DFT-HSE06 gives a lanthanum-on-hafnium substitution (La_Hf) in hafnium oxide (Pca21) (charge 0, spin 1/2, about C1 symmetry, nucleus: O with 3 Hf at 2.04 to 2.14 Å, 4.55 Å from the atom with the most spin) (remark: a lower, rearranged state exists; the electron may be partly the host's own) an isotropic ¹⁷O hyperfine coupling a of -2.68 MHz, an axial ¹⁷O hyperfine coupling b (A∥ = a + 2b) of -3.25 MHz, a quadrupole coupling eQVzz/h of ¹⁷O of 1.58 MHz, a field-gradient asymmetry η of 0.62, a net spin on the atom (in its Voronoi cell) of 0.018 electrons and a net p spin on the atom (in its PAW sphere) of 0.016 electrons.